Calculations on the reaction C2H5S* → C2H5* + S* at a full inhibitor layer of diethyl sulfide (bound by Et2S → C2H5S* + C2H5*; 2.5 per nm²) on pristine Ru(0001) (1.57 nm² cell) with transition-state theory on rev-vdW-DF2//r2SCAN+rVV10 (remark: r2SCAN+rVV10 missed its lab check on layers' densities and losses; the products may lie far above their lowest places; with estimated vibrations) yield a log10 of the reverse rate constant in s⁻¹ (250 °C) of 4.5.
Calculations on the initial uptake of bis(cyclopentadienyl)dimethylhafnium with no inhibitor on bare Cu(111) vs. a-HfO$_{2}$ (6.7 OH/nm²) (precursor at 10 Pa) with transition-state theory on rev-vdW-DF2//r2SCAN+rVV10 (no better than guessing on published processes) (remark: this method missed its lab check on sticking probabilities; first steps on ideal surfaces, not a film's selectivity; one patch of a glass that a learned potential made; the limits are for a further step that takes 1 s or no time; this approach missed its lab check on selectivity; uptake on Cu(111) may be too high) yield a lower limit of log10 of the uptake rate on Cu(111) over that on HfO2 (150 °C) of -6.7, a lower limit of log10 of the uptake rate on Cu(111) over that on HfO2 (250 °C) of -5.1, a lower limit of log10 of the uptake rate on Cu(111) over that on HfO2 (350 °C) of -3.9, a upper limit of log10 of the uptake rate on Cu(111) over that on HfO2 (150 °C) of -3.0, a upper limit of log10 of the uptake rate on Cu(111) over that on HfO2 (250 °C) of -2.3 and a upper limit of log10 of the uptake rate on Cu(111) over that on HfO2 (350 °C) of -1.8.
Calculations on the reaction Si-H* + Ru(PhEt)(Et-chd) → Si-Ru(Et-chd)(PhEt·H)* (Ru(PhEt)(Et-chd) = (1-ethyl-1,4-cyclohexadiene)(ethylbenzene)ruthenium) on 4H-SiC(0001) surface with each outermost Si atom capped by a single H (0.98 nm² cell) with r2SCAN+rVV10 (remark: on the hexagonally stacked one of this polytype's two terraces) yield a H-C distance at the transition state (a bond that the reaction forms) of 1.35 Å, a Ru-Si distance at the transition state (a bond that the reaction forms) of 2.42 Å, a Si-H distance at the transition state (a bond that the reaction breaks) of 2.62 Å and a lower bound on the transition state's imaginary frequency of 293 cm-1.
Calculations on RuO4 adsorbed on a full inhibitor layer of 2,2,6,6-tetramethyl-3,5-heptanedione (enol) (bound by Hthd → C11H19O2* + ½ H2; 1.7 per nm²) on clean TiN(100) surface (1.78 nm² cell, gas at 10 Pa) with transition-state theory on rev-vdW-DF2//r2SCAN+rVV10 (remark: not checked against measurements; its electronic state is in doubt; with estimated vibrations) yield a log10 of the equilibrium fractional coverage by the intact molecule, ignoring reactions (250 °C) of 0.0.
Calculations on the reaction HfCp2Me2 → HfC11H13* + CH3* (HfCp2Me2 = bis(cyclopentadienyl)dimethylhafnium) at a full inhibitor layer of acetic acid (bound by AcOH → C2H3O2* + ½ H2; 6.7 per nm²), less one molecule per cell, on bare Cu(111) (1.48 nm² cell) with optB88-vdW//r2SCAN+rVV10 (remark: not checked against measurements; the inhibitors move aside, over an unknown barrier) yield a reaction energy (from the separated reactants to the adsorbed products) of -0.78 eV.
With transition-state theory on ωB97M-V//r2SCAN+rVV10, we obtain for tris(methylcyclopentadienyl)yttrium adsorbed on a full inhibitor layer of butanethiol (bound by BuSH + OH* → C4H9S* + H2O; 3.3 per nm²), less one molecule per cell, on amorphous HfO$_{2}$ with 6.7×10¹⁴ OH/cm² (1.19 nm² cell, gas at 10 Pa) (remark: not checked against measurements; one patch of a glass that a learned potential made; with estimated vibrations) a log10 of the equilibrium fractional coverage by the intact molecule, ignoring reactions (250 °C) of -0.3.
With transition-state theory on rev-vdW-DF2//r2SCAN+rVV10, we obtain for WF6 adsorbed on pristine W(110) (1.13 nm² cell, gas at 10 Pa) (remark: this method missed its lab check on desorption; a lower, reacted state exists) a log10 of the equilibrium fractional coverage by the intact molecule, ignoring reactions (250 °C) of 0.0.
With transition-state theory on rev-vdW-DF2//r2SCAN+rVV10, we obtain for the reaction [C2H5O]* + HfCl4 → Cl* + [C2H5O]HfCl3 at a full inhibitor layer of ethanol (bound by EtOH → C2H5O* + ½ H2; 5.4 per nm²), less one molecule per cell, on bare Co(0001) (1.47 nm² cell, gas at 10 Pa) (remark: not checked against measurements; from a constrained structure, not a true saddle; other bonds change too; the reference layer relaxed to a lower form; the top may be a constrained point on the way into the layer; with estimated vibrations) a log10 of the net rate per site in s⁻¹, ignoring competing reactions (150 °C) of -2.3, a log10 of the net rate per site in s⁻¹, ignoring competing reactions (250 °C) of -1.9 and a log10 of the net rate per site in s⁻¹, ignoring competing reactions (350 °C) of -1.6.
Calculations on the reaction MoO2Cl2 → MoO2Cl2* (between the inhibitors) at a full inhibitor layer of hexanethiol (bound by HexSH → C6H13S* + ½ H2; 5.9 per nm²), less one molecule per cell, on pristine Mo(110) (1.54 nm² cell, gas at 10 Pa) with transition-state theory on r2SCAN+rVV10 (remark: not checked against measurements; from a constrained structure, not a true saddle; the adsorbed precursor is ionized, so this holds only at about one per cell; the inhibitors move aside, over an unknown barrier; the reference layer relaxed to a lower form; the top may be a constrained point on the way into the layer; with estimated vibrations) yield a log10 of the net rate per site in s⁻¹, ignoring competing reactions (250 °C) of 0.0, a log10 of the net rate per site in s⁻¹, ignoring competing reactions (400 °C) of -0.1 and a log10 of the net rate per site in s⁻¹, ignoring competing reactions (550 °C) of -0.1.
With transition-state theory on HSE06-D3(BJ)//r2SCAN+rVV10, we obtain for the reaction Si-H* + SiH3Cl → Si-SiH3* + HCl on Si$_{0.5}$Ge$_{0.5}$(100)-2×1 surface with one hydrogen atom bonded to each end of every dimer (1.22 nm² cell, gas at 10 Pa) (remark: r2SCAN+rVV10 missed its lab check on sticking probabilities; one random arrangement of the alloy; with estimated vibrations) a log10 of the net rate per site in s⁻¹, ignoring competing reactions (150 °C) of -15.5, a log10 of the net rate per site in s⁻¹, ignoring competing reactions (250 °C) of -12.2, a log10 of the net rate per site in s⁻¹, ignoring competing reactions (350 °C) of -9.9 and a log10 of the net rate per site in s⁻¹, ignoring competing reactions (450 °C) of -8.3.
Calculations on the reaction C5H4N* + H2 → pyridine + H* at a full inhibitor layer of pyridine (bound by pyridine → C5H4N* + ½ H2; 4.2 per nm²) on bare Pt(111) (1.67 nm² cell) with rev-vdW-DF2//r2SCAN+rVV10 (remark: r2SCAN+rVV10 missed its lab check on layers' densities and losses) yield an activation barrier (from the adsorbed state) of 0.44 eV, a transition-state energy (relative to the separated reactants) of 0.39 eV, a largest barrier from a minimum on the path itself of 0.53 eV, a reaction energy (from the separated reactants to the adsorbed products) of -0.29 eV, a reaction energy (from the separated reactants to the separated products) of 0.63 eV and a reaction energy (from the separated reactants to the separated products, with the surface annealed) of 0.54 eV.
With optB88-vdW//r2SCAN+rVV10, we obtain for the reaction C2H3O2* + H2 → AcOH + H* at a full inhibitor layer of acetic acid (bound by AcOH + OH* → C2H3O2* + H2O; 3.8 per nm²) on disordered RuO2 layer on Ru(0001), with 3.8 OH per nm² (a model of ruthenium's native oxide) (1.57 nm² cell) (remark: r2SCAN+rVV10 missed its lab check on layers' densities and losses; its electronic state is in doubt; one patch of a glass that a learned potential made) an activation barrier (from the adsorbed state) of 0.83 eV, a transition-state energy (relative to the separated reactants) of 0.71 eV, a reaction energy (from the separated reactants to the adsorbed products) of 0.69 eV, a reaction energy (from the separated reactants to the separated products) of 1.35 eV and a desorption energy of the gaseous product of 0.65 eV.
Calculations on (2,4-dimethylpentadienyl)(ethylcyclopentadienyl)ruthenium adsorbed on amorphous MoO3 with 4.1 OH per nm² (a model of molybdenum's native oxide) (1.46 nm² cell) with transition-state theory on HSE06-D3(BJ)//r2SCAN+rVV10 (remark: not checked against measurements; an electron probably moves on adsorption; its electronic state is in doubt; one patch of a glass that a learned potential made; the adsorbed molecule is an ion) yield a Arrhenius activation energy of molecular desorption (250 °C) of 1.85 eV, a log10 of the rate constant of molecular desorption in s⁻¹ (150 °C) of -4.6, a log10 of the rate constant of molecular desorption in s⁻¹ (250 °C) of -0.3, a log10 of the rate constant of molecular desorption in s⁻¹ (350 °C) of 2.5 and a log10 of the rate constant of molecular desorption in s⁻¹ (450 °C) of 4.5.
Calculations on the reaction Ru(tmm)(CO)3 → Ru(tmm)(CO)2* + CO (Ru(tmm)(CO)3 = tricarbonyl(trimethylenemethane)ruthenium) on Cl-terminated Si(100)-(2×1), one Cl per surface dimer atom (1.18 nm² cell) with optB88-vdW//r2SCAN+rVV10 (remark: r2SCAN+rVV10 missed its lab check on barriers) yield an activation barrier (from the adsorbed state) of 1.74 eV and a transition-state energy (relative to the separated reactants) of 1.26 eV.
Calculations on the reaction O-[C3H9Si]* + GaCl3 → O-GaCl2* + [C3H9Si]Cl at a full inhibitor layer of (dimethylamino)trimethylsilane (bound by SiMe3(NMe2) + H* → SiC3H9* + C2H7N; 2.8 per nm²) on amorphous SiO$_{2}$ with 4.1×10¹⁴ OH/cm² (1.45 nm² cell, gas at 10 Pa) with transition-state theory on optB88-vdW//r2SCAN+rVV10 (remark: not checked against measurements; one patch of a glass that a learned potential made; the slab has a lower form; with estimated vibrations) yield a log10 of the net rate per site in s⁻¹, ignoring competing reactions (150 °C) of -10.7, a log10 of the net rate per site in s⁻¹, ignoring competing reactions (250 °C) of -8.8 and a log10 of the net rate per site in s⁻¹, ignoring competing reactions (350 °C) of -7.6.
With transition-state theory on optB88-vdW//r2SCAN+rVV10, we obtain for the reaction N-H* + RuCp2 → N-Ru(C5H5)* + CpH (RuCp2 = bis(cyclopentadienyl)ruthenium) on Si$_{3}$N$_{4}$ (amorphous, 4.3 F and 4.3 NH per nm² of surface) (1.16 nm² cell, gas at 10 Pa) (remark: not checked against measurements; its edge-sharing tetrahedra may be unusually reactive; one patch of a glass that a learned potential made; the slab has a lower form) a Arrhenius activation energy of desorption of the gaseous product (250 °C) of 1.63 eV and a log10 of the rate constant of desorption of the gaseous product in s⁻¹ (250 °C) of 3.5.
With transition-state theory on r2SCAN+rVV10, we obtain for the reaction Ru(acac)3 → Ru(acac)2* + acac* (Ru(acac)3 = tris(acetylacetonato)ruthenium) on amorphous Al2O3 with 7.2 OH per nm² (2.22 nm² cell, gas at 10 Pa) (remark: this method missed its lab check on sticking probabilities; a lower, reacted state exists; one patch of a glass that a learned potential made; the slab has a lower form; with estimated vibrations) a log10 of the prefactor of the reaction from the adsorbed state in s⁻¹ (250 °C) of 12.8 and a log10 of the rate constant of the reaction from the adsorbed state in s⁻¹ (250 °C) of -5.3.
With rev-vdW-DF2//r2SCAN+rVV10, we obtain for the reaction HfCl4 → HfCl4* (between the inhibitors) at a full inhibitor layer of 3-hexyne (bound by hexyne → C6H9* + ½ H2; 3.2 per nm²), less one molecule per cell, on bare TaN(100) (cubic, distorted) (1.54 nm² cell) (remark: not checked against measurements; its electronic state is in doubt; the ideal slab's distortion is peculiar to this cell; the top may be a constrained point on the way into the layer) a transition-state energy (relative to the separated reactants) of -0.25 eV and an activation barrier (from the adsorbed state) of 0.70 eV.
Calculations on the reaction O-H* + HfCl4 → O-HfCl3* + HCl on hydroxylated hexagonal La$_{2}$O$_{3}$(0001) (10.0 OH/nm²) (1.20 nm² cell, gas at 10 Pa) with transition-state theory on r2SCAN+rVV10 (remark: this method missed its lab check on sticking probabilities; a higher saddle may lie on the way; includes a rearrangement of the surface; other bonds change too; the saddle may be that of another motion; the slab has a lower form; the surface has many forms, and lower ones may exist) yield a log10 of the net rate per site in s⁻¹, ignoring competing reactions (250 °C) of 0.4, a log10 of the net rate per site in s⁻¹, ignoring competing reactions (350 °C) of 2.9 and a log10 of the net rate per site in s⁻¹, ignoring competing reactions (450 °C) of 3.9.